Calculations on a Ga interstitial in Hg2CdTe2Se in #36 with the study of a defect (r2SCAN+rVV10, against HSE06's band edges) yield a mid-gap defect formation energy in the most favourable chemical-potential limit of 1.10 eV and an energy to form the interstitial from its elemental reservoir at a mid-gap Fermi level of 0.38 eV. With the study of a defect (r2SCAN, against HSE06's band edges), we obtain for a Cu substitutional on Ag in Ag2CdSiTeS3 in #8 a mid-gap defect formation energy in the most favourable chemical-potential limit of 0.12 eV. With the study of a defect (r2SCAN, against HSE06's band edges, with one trapped carrier's self-interaction removed), we obtain for a Ca substitutional on In in ordered In0.75Ga0.25P in #215 a mid-gap defect formation energy in the most favourable chemical-potential limit of 1.70 eV. Calculations on interstitial O in Sr6Si2O in P21/c with the study of a defect (r2SCAN, against HSE06's band edges) yield a mid-gap defect formation energy in the most favourable chemical-potential limit of -0.38 eV and an energy to form the interstitial from its elemental reservoir at a mid-gap Fermi level of -6.43 eV. Calculations on interstitial H in In4As3P in P-43m with the study of a defect (r2SCAN+rVV10, against HSE06's band edges) yield a mid-gap defect formation energy in the most favourable chemical-potential limit of 1.31 eV. With the study of a defect (r2SCAN+rVV10, against HSE06's band edges), we obtain for a Ni interstitial in Ag2CdSnTe3S in #8 a mid-gap defect formation energy in the most favourable chemical-potential limit of 2.02 eV and an energy to form the interstitial from its elemental reservoir at a mid-gap Fermi level of 1.29 eV. With the study of a defect (r2SCAN, against HSE06's band edges), we obtain for an Ag interstitial in orthorhombic perovskite YGaO3 a mid-gap defect formation energy in the most favourable chemical-potential limit of 6.41 eV and an energy to form the interstitial from its elemental reservoir at a mid-gap Fermi level of 6.41 eV. With the study of a defect (r2SCAN+rVV10, against HSE06's band edges, with one trapped carrier's self-interaction removed), we obtain for interstitial H in LaCO in C2/m a mid-gap defect formation energy in the most favourable chemical-potential limit of 0.68 eV. Calculations on a Cl interstitial in ordered Sn0.75Ge0.25O2 in #71 with the study of a defect (r2SCAN, against HSE06's band edges, with one trapped carrier's self-interaction removed) yield a mid-gap defect formation energy in the most favourable chemical-potential limit of 6.23 eV and an energy to form the interstitial from its elemental reservoir at a mid-gap Fermi level of 5.03 eV. Calculations on a Cl interstitial in La3InO6 in #36 with the study of a defect (r2SCAN, against HSE06's band edges) yield a mid-gap defect formation energy in the most favourable chemical-potential limit of 3.10 eV and a chlorine interstitial defect formation energy relative to the pure element, with the Fermi level at midgap of 1.23 eV. Calculations on a Zn substitutional on Ga in ordered AgGaSe0.5S1.5 in #5 with the study of a defect (r2SCAN, against HSE06's band edges) yield a mid-gap defect formation energy in the most favourable chemical-potential limit of 0.29 eV and a defect formation energy at mid-gap on the lowest-energy site under the most favorable growth conditions of 0.29 eV. With the study of a defect (r2SCAN, against HSE06's band edges, with one trapped carrier's self-interaction removed), we obtain for a Ti substitutional on vanadium in BaV8O21 in #2 a mid-gap defect formation energy in the most favourable chemical-potential limit of 1.55 eV. Calculations on a Na substitutional on Cd in ordered Mg0.4Cd0.6Se in #119 with the study of a defect (r2SCAN+rVV10, against HSE06's band edges, with one trapped carrier's self-interaction removed) yield a mid-gap defect formation energy in the most favourable chemical-potential limit of 0.66 eV. Calculations on a Zn interstitial in Sr4Bi2O in #107 with the study of a defect (r2SCAN+rVV10, against HSE06's band edges) yield a mid-gap defect formation energy in the most favourable chemical-potential limit of 1.42 eV and an energy to form the interstitial from its elemental reservoir at a mid-gap Fermi level of 1.33 eV. With the study of a defect (r2SCAN, against HSE06's band edges), we obtain for a Cd substitutional on Al in Al2SiTe in #122 a mid-gap defect formation energy in the most favourable chemical-potential limit of 1.00 eV. With the study of a defect (r2SCAN, against HSE06's band edges), we obtain for an Au substitutional on Mg in ordered Mg0.75Cd0.25S in #215 a mid-gap defect formation energy in the most favourable chemical-potential limit of 1.33 eV. Calculations on a Sr substitutional on Bi in alpha-Bi2Mo3O12 with the study of a defect (r2SCAN, against HSE06's band edges) yield a mid-gap defect formation energy in the most favourable chemical-potential limit of 0.77 eV. With the study of a defect (r2SCAN, against HSE06's band edges, with one trapped carrier's self-interaction removed), we obtain for a Ca substitutional on Sc in Sc3Ga5O12 in #230 a mid-gap defect formation energy in the most favourable chemical-potential limit of -0.54 eV and a defect formation energy at mid-gap on the lowest-energy site under the most favorable growth conditions of -0.54 eV. Calculations on a K substitutional on Sr in Sr2(O2)F2 in #12 with the study of a defect (r2SCAN+rVV10, against HSE06's band edges, with one trapped carrier's self-interaction removed) yield a mid-gap defect formation energy in the most favourable chemical-potential limit of -0.49 eV. Calculations on a S interstitial in Ag3InGa2Se6 in #82 with the study of a defect (r2SCAN+rVV10, against HSE06's band edges) yield a mid-gap defect formation energy in the most favourable chemical-potential limit of 1.38 eV and an energy to form the interstitial from its elemental reservoir at a mid-gap Fermi level of 1.17 eV. Calculations on a Fe substitutional on In in wurtzite InSb with the study of a defect (r2SCAN+rVV10, against HSE06's band edges) yield a mid-gap defect formation energy in the most favourable chemical-potential limit of 1.30 eV. Calculations on Ag on Al's site in ZnAlPS in R3m with the study of a defect (r2SCAN, against HSE06's band edges, with one trapped carrier's self-interaction removed) yield a mid-gap defect formation energy in the most favourable chemical-potential limit of 1.96 eV. With the study of a defect (r2SCAN+rVV10, against HSE06's band edges, with one trapped carrier's self-interaction removed), we obtain for a Zn substitutional on Ga in Ga3AsTe2Se in #8 a mid-gap defect formation energy in the most favourable chemical-potential limit of 0.51 eV. Calculations on Fe on Si's site in forsterite (Mg2SiO4) in Pnma with the study of a defect (r2SCAN, against HSE06's band edges) yield a mid-gap defect formation energy in the most favourable chemical-potential limit of 0.81 eV. Calculations on a Si substitutional on As in ordered In0.25Al0.75As in #215 with the study of a defect (r2SCAN, against HSE06's band edges, with one trapped carrier's self-interaction removed) yield a mid-gap defect formation energy in the most favourable chemical-potential limit of 0.93 eV. With the study of a defect (r2SCAN+rVV10, against HSE06's band edges), we obtain for a Li interstitial in BeGeSb2 in #122 a mid-gap defect formation energy in the most favourable chemical-potential limit of 0.64 eV and an energy to form the interstitial from its elemental reservoir at a mid-gap Fermi level of -0.38 eV. Calculations on a Ti substitutional on Mg in Mg3Se2S in #9 with the study of a defect (r2SCAN+rVV10, against HSE06's band edges) yield a mid-gap defect formation energy in the most favourable chemical-potential limit of 1.12 eV. With the study of a defect (r2SCAN, against HSE06's band edges), we obtain for a Br interstitial in γ-Y2Si2O7 in #14 a mid-gap defect formation energy in the most favourable chemical-potential limit of 3.79 eV and an energy to form the interstitial from its elemental reservoir at a mid-gap Fermi level of 2.71 eV. Calculations on a Co interstitial in triclinic ZnMoO4 with the study of a defect (r2SCAN, against HSE06's band edges) yield a mid-gap defect formation energy in the most favourable chemical-potential limit of 0.49 eV and an energy to form the interstitial from its elemental reservoir at a mid-gap Fermi level of 0.10 eV. Calculations on interstitial Mn in Cu2GaAlS4 in I-4 with the study of a defect (r2SCAN, against HSE06's band edges) yield a mid-gap defect formation energy in the most favourable chemical-potential limit of 2.82 eV and an energy to form the interstitial from its elemental reservoir at a mid-gap Fermi level of 1.83 eV. With the study of a defect (r2SCAN, against HSE06's band edges), we obtain for a Ge substitutional on N in β-Si3N4 a mid-gap defect formation energy in the most favourable chemical-potential limit of 5.56 eV. Calculations on a Cr substitutional on Cu in Cu2HgGeTeS3 in #8 with the study of a defect (r2SCAN, against HSE06's band edges) yield a mid-gap defect formation energy in the most favourable chemical-potential limit of 1.31 eV.